Simulation summary

DFT (r2SCAN) run on Sn at the Σ13 (31-40)[0001] symmetric tilt grain boundary in hcp Ru, one solute atom per 0.83 nm² (remark: not checked against measurements; the host has moments that may be an artifact) finished: ΔE_seg,FS from substitutional bulk Ru, solute in as-cleaved position, negative if bound = -2.49 eV